Simulation summary

PET-MAD-S 1.6 (machine-learned potential) run on La2IrGe3 (space group P6/mmm), Ru substituting for Ir, 1 in 4 finished: substitution energy E_sub = 0.91 eV
r²SCAN+rVV10 run on NbRh (space group P4/mmm), Na substituting for Nb, 1 in 16 (remark: doubtful) finished: substitution energy E_sub = 2.39 eV
LDA run on LiNbO3-type ZnSnO3 (space group R3c), Ir substituting for Sn, 1 in 8 (remark: doubtful: it includes the strain energy of another functional's geometry) finished: substitution energy E_sub = 3.91 eV
HSE06 run on (10-10)-oriented Ni3Au2CuSn6 surface (space group P-31m, trigonal), t_film = 12.2 Å finished: density of states N(E) averaged over approximately E_F ± 0.2 eV = 0.397 states/eV per atom
BEEF-vdW run on CrCoB (space group Fmmm), neutral Co-on-Cr antisite, 36-atom cell finished: density of states N(E) averaged over approximately E_F ± 0.4 eV = 0.927 states/eV per atom, spin polarization near the Fermi level = -9.25 %, net μ_spin per cell = 11.55 μ_B, largest on-site spin moment = 0.894 μ_B
HSE06 run on SnGe4S2Te3 (space group R3m, rhombohedral) finished: calculated electronic band gap = 0.62 eV
r²SCAN+SOC run on RhPt4Al5 (space group P4/m, tetragonal) finished: density of states N(E) averaged over approximately E_F ± 0.2 eV = 0.332 states/eV per atom
LDA run on Zr4CuSe4S4 (space group I-4m2, tetragonal) finished: density of states N(E) averaged over approximately E_F ± 0.4 eV = 0.319 states/eV per atom
optB88-vdW run on Mn2SCl2 (space group C2/m), neutral S-on-Cl antisite, 30-atom cell, from the pure elements (remark: doubtful: it includes the strain energy of another functional's geometry) finished: formation enthalpy = 1.53 eV
PET-OMat-S (machine-learned potential) run on AlGa3PAs2Sb (space group P1) finished: formation energy from the elements = -0.31 eV/atom
r²SCAN+SOC run on CuSn2 (space group Fm-3m), (111) surface, 14.8 Å film finished: surface energy per unit area = 0.49 J/m^2
SevenNet-l3i5 (machine-learned potential) run on Ti2Ni2Al (space group P4/mbm) finished: lowest optical-branch frequency at the BZ center (negative for an imaginary mode) = 104.6 cm-1